Calculated properties

Compound, Space group, System, Method, Remark, Result
Sc4Bi3, I-43d, -, r2SCAN+rVV10, -, average QTAIM atomic volume of Sc 13.8 Å^3; average QTAIM atomic volume of Bi 39.8 Å^3
Ho₄Rh₇Ge₆, "Im3̄m, No. 229", -, DFT (r2SCAN), -, ⟨q_Bader⟩(Ho) 1.68 e; ⟨q_Bader⟩(Rh) -0.75 e; ⟨q_Bader⟩(Ge) -0.25 e
SrZn(SO4)2, R-3, -, r2SCAN shifted to the HSE06 gap, -, refractive index for 589 nm light polarised normal to the c axis 1.70; index of refraction along c at a wavelength of 589 nm 1.69
MgZr₂Cu₂, "P4₂/mnm, No. 136", -, DFT (r2SCAN), -, atomic volume 17.9 Å^3/atom
Ti₂Ni₃Si, "P6₃/mmc, No. 194", -, DFT (r2SCAN), -, mean atomic spin moment of titanium including its induced spin density 0.82 μB
CuPtSbS₃, "P2₁2₁2₁, No. 19", -, r2SCAN shifted to the HSE06 gap, -, refractive index in the long-wavelength limit 3.82; electronic contribution to the dielectric constant 14.6; n at 589 nm 4.18; optical anisotropy Δn in the long-wavelength limit 0.379; double refraction for 589 nm light 0.345; direct absorption edge (α = 1 μm⁻¹) 1.44 eV
K4Au2SbAs, Amm2, 121Sb Mössbauer spectrum, r2SCAN+rVV10, -, chemical isomer shift of antimony with respect to InSb 1.21 mm/s; Sb quadrupole coupling constant 6.42 mm/s; Sb-site V_zz -14.7 ×10²¹ V/m²; EFG asymmetry parameter η at the Sb site 0.11
ZrTa₂Ir₉, "P4/mmm, No. 123", -, DFT (r2SCAN), -, volume-normalised absorption cross-section of a small spherical particle in water over 400–700 nm 6.3 μm²/μm³; volume-normalised absorption cross-section of a small spherical particle in water over 700–1350 nm 4.4 μm²/μm³
Zr6CuSb2, P-62m, -, DFT (r2SCAN), -, ε′(633 nm) 5.6; imaginary permittivity ε″ at 633 nm 21
C₁₀H₁₄O₃, "P2₁, No. 4", -, r2SCAN+rVV10 shifted to the HSE06 gap, -, "direct absorption edge (α = 1 μm⁻¹) 4.63 eV; theoretical onset–gap separation (E_onset − E_gap) 0.03 eV; direct absorption edge (α = 10 μm⁻¹) 4.68 eV; absorption coefficient at 589 nm from direct transitions 0.00 per μm; ideal solar cell efficiency η (thickness L = 0.5 μm, direct absorption) 0.0 %"
TiNb14In, P4/mmm, -, DFT (r2SCAN), -, DOS at the Fermi level 1.12 per eV per atom
Ta₂PtSe₆, "C2/m, No. 12", -, r2SCAN+rVV10, -, theoretical fundamental gap including spin–orbit effects 0.00 eV
C₁₈H₁₈N₈Pd, "P1̄, No. 2", -, r2SCAN+rVV10, -, linear pressure coefficient of E_g -59.9 meV/GPa; theoretical hydrostatic deformation potential of the gap (dE_g/dlnV) 0.79 eV; theoretical dE_g^dir/d ln V 0.79 eV; B 13.1 GPa
NaSiBO₄, "P6₃, No. 173", -, r2SCAN shifted to the HSE06 gap, -, "direct absorption edge (α = 1 μm⁻¹) 8.57 eV; theoretical onset–gap separation (E_onset − E_gap) 1.10 eV; direct absorption edge (α = 10 μm⁻¹) 9.13 eV; absorption coefficient at 589 nm from direct transitions 0.00 per μm; ideal solar cell efficiency η (thickness L = 0.5 μm, direct absorption) 0.0 %"
BiCu₂InSe₄, "I4̄2m, No. 121", -, r2SCAN shifted to the HSE06 gap with spin–orbit coupling, -, refractive index for 589 nm light polarised normal to the c axis 3.14; index of refraction along c at a wavelength of 589 nm 3.79
TaNbO₄, "I4₁md, No. 109", -, DFT (r2SCAN), -, energy above hull (E_hull) 81 meV atom⁻¹; cohesion energy 7.09 eV per atom; density 7.92 g cm⁻³; ΔE_f with SOC -2.797 eV per atom
ZrNbSb, I4/mmm, -, DFT (r2SCAN), -, elastic modulus c11 152 GPa; elastic modulus c12 130 GPa; elastic modulus c13 98.0 GPa; elastic modulus c33 259 GPa; elastic modulus c44 39.2 GPa; elastic modulus c66 120 GPa
Sc₃Cu₂, "P4/mmm, No. 123", -, DFT (r2SCAN), "metallic, and in good metals electrons carry most of the heat", "B/G 1.91; compressional wave velocity 5.45 km/s; transverse elastic wave velocity v_t 3.02 km/s; mean sound speed 3.37 km/s; Θ_D 378 K; κ_ph,min 0.91 W/m-K"
Nb₂NiSi₂, "Immm, No. 71", -, DFT (r2SCAN), "metallic, and in good metals electrons carry most of the heat", "Wiedemann–Franz electronic thermal conductivity at 300 K 29 W/m-K; B/G 1.58; compressional wave velocity 7.50 km/s; transverse elastic wave velocity v_t 4.39 km/s; mean sound speed 4.87 km/s; Θ_D 599 K; κ_ph,min 1.5 W/m-K"
Rb(O2)2, Cmce, -, DFT (r2SCAN), -, unsigned quadrupole coupling constant (QCC) of O 11.7 MHz; highest O NQR frequency 3.25 MHz
Sr2Pt6BP, R-3m, -, DFT (r2SCAN), -, ε′(633 nm) -3.2; imaginary permittivity ε″ at 633 nm 18
C₆S₄I₄, "P1̄, No. 2", -, hybrid DFT (HSE06), -, theoretical direct gap E_g^dir 2.01 eV; theoretical fundamental gap including spin–orbit effects 1.88 eV; theoretical spin-orbit-corrected direct band-gap energy 2.02 eV
Ti₂Ni₂Sn, "Cmmm, No. 65", -, DFT (r2SCAN), -, DOS at the Fermi level 0.55 per eV per atom
Ni₄Ir₃, "I4/mmm, No. 139", -, DFT (r2SCAN), "metallic, and in good metals electrons carry most of the heat", "B/G 1.91; compressional wave velocity 5.30 km/s; transverse elastic wave velocity v_t 2.94 km/s; mean sound speed 3.28 km/s; Θ_D 422 K; κ_ph,min 1.2 W/m-K"